First-principles data

diffusion of the pair of substitutional Mg and a vacancy on Cu sites along the (211) twin boundary in θ-CuAl2; r2SCAN meta-GGA (remark: not checked against measurements; the defect's lowest form includes an antisite, and might come apart); defect segregation energy with respect to bulk CuAl2 (negative = bound): -0.95 eV